Simulation summary

Sr2TiNbO6 in P4/mmm, biaxially strained by +0.5% in the (001) plane by SevenNet-0 (machine-learned potential) => ΔE vs. the undeformed cell 0.649 meV/atom, half-trace of the in-plane stress tensor (compression negative) 1.572 GPa
TiVO4 in Pmc21, +1% biaxial strain in the (001) plane by MACE-MPA-0 (machine-learned potential) => ΔE vs. the undeformed cell -0.633 meV/atom, half-trace of the in-plane stress tensor (compression negative) 1.309 GPa
Mg3MnO4 in Pm-3m, biaxially strained by -1% in the (001) plane by rigid-ion Morse (force field) => ΔE vs. the undeformed cell 1.972 meV/atom, half-trace of the in-plane stress tensor (compression negative) -3.276 GPa
Sn3GeSi2N8 in Pm, biaxially strained by +1.5% in the (001) plane, cell otherwise fixed by SevenNet-0 (machine-learned potential) => ΔE vs. the undeformed cell 5.100 meV/atom, half-trace of the in-plane stress tensor (compression negative) 3.873 GPa
HfTi3O8 in C2/m, +1.5% uniaxial strain along [001], other dimensions held by PET-OMat-S+D3(BJ) (machine-learned potential) => ΔE vs. the undeformed cell 2.118 meV/atom, uniaxial stress σ (positive in tension) 4.100 GPa
Mg2Ti3O8 in P6_3mc, ε_[0001] = -1.5%, uniaxial by rigid-ion Morse (force field) => ΔE vs. the undeformed cell 1.118 meV/atom, uniaxial stress σ (positive in tension) -2.124 GPa
NbWS4, two-dimensional (2D) nanosheet, under an in-plane biaxial strain of +4% by PET-MAD-S 1.6 (machine-learned potential) => ΔE vs. the undeformed cell 42.19 meV/atom, mean in-plane stress (σ_xx + σ_yy)/2 (negative in compression) 5.171 N/m
ordered Cd0.8Zn0.2Te in Imm2, biaxially strained by -1% in the (001) plane by vdW-DF-C09 => ΔE vs. the undeformed cell 0.848 meV/atom, half-trace of the in-plane stress tensor (compression negative) -0.397 GPa
graphite (C) in P6_3/mmc, biaxially strained by -2.4% in the (0001) plane by rev-vdW-DF2 => ΔE vs. the undeformed cell 42.00 meV/atom, half-trace of the in-plane stress tensor (compression negative) -33.80 GPa
Pb4S3Se in Pmmm, -1.2% biaxial strain in the (001) plane by DFT-r2SCAN => ΔE vs. the undeformed cell 2.675 meV/atom, half-trace of the in-plane stress tensor (compression negative) -1.299 GPa
TiSn3S4Se4 in Cm, under uniaxial strain of +3% in the [100] direction, other dimensions fixed by PET-OMAD-S (machine-learned potential) => ΔE vs. the undeformed cell 4.757 meV/atom, uniaxial stress σ (positive in tension) 2.073 GPa
Ba3BPO3 in P63/mmc, +2% biaxial strain in the (0001) plane, other dimensions held by DFT-r2SCAN => ΔE vs. the undeformed cell 8.151 meV/atom, half-trace of the in-plane stress tensor (compression negative) 2.774 GPa